First-principles data

CuPdMg4 (I422) was studied in r2SCAN, where its incompressibility equals 65 GPa.
Within Eliashberg theory (on r2SCAN's linear response, with PBEsol's spin-orbit correction), Sc2BiO (P4/nmm) is found to have a Sommerfeld coefficient γ (r2SCAN, SOC-corrected where applicable) of 5.84 mJ/(mol K²), an anisotropic Eliashberg T_c (r2SCAN, with any spin-orbit correction) of 0.4 K, an electron-phonon coupling strength of 0.41, an isotropic Migdal–Eliashberg critical temperature of 0.4 K, a λ_L (clean limit) of 75 nm and a coherence length ξ of the defect-free superconductor from r2SCAN, with any correction for spin-orbit interaction of 1013 nm.
Ni5O8 (Imm2) was studied in r2SCAN+U, where its MFP above which phonons contribute half of κ_L at room temperature from the Boltzmann transport equation with r²SCAN+U equals 45.9 nm and its four-phonon scattering fraction for heat-carrying modes at room temperature from the Boltzmann transport equation with r2SCAN+U equals 3.0 %.
Within r2SCAN, Ca5MgZn8O2N8 (R-3m) is found to have a G-modulus of 82 GPa and an elastic modulus of 204 GPa.
Ir2PtCs2Te6 (P-31m) was studied in HSE06, where its theoretical minimum direct energy gap equals 1.23 eV.
Within r2SCAN with the gap of HSE06, with independent particles, V3SbO10 (P1) (gap: HSE06, wavelength: 248, period: 100, width: 30, height: 150) is found to have a n_film(248 nm) of 2.74 and a k_film(248 nm) of 1.73.
ordered Mg0.75Zn0.25O (Pm-3m) (temperature: 300) was studied in Boltzmann equation in PET-MAD, on a structure that the potential relaxed and DFT didn't, where its relative coherence contribution to the lattice thermal conductivity at room temperature (BTE, machine-learned potential) equals 3.44 %, its 4ph share of the total scattering rate of heat-carrying phonons at room temperature (phonon BTE with an ML potential) equals 6.8 %, its thermal-conductivity-weighted median phonon mean free path at room temperature from the BTE with a machine-learning interatomic potential equals 66.8 nm, its lattice thermal conductivity along the a axis at room temperature from the Boltzmann transport equation with a machine learning interatomic potential equals 19.36 W m⁻¹ K⁻¹, its lattice thermal conductivity along the b axis at room temperature from the Boltzmann transport equation with a machine-learning potential equals 19.36 W m⁻¹ K⁻¹ and its κ_ph ∥ c (300 K, BTE, ML potential) equals 19.36 W m⁻¹ K⁻¹.
Li4Cu2Te3 (P-3m1) was studied in r2SCAN+D4, where its density equals 4.76 g cm⁻³.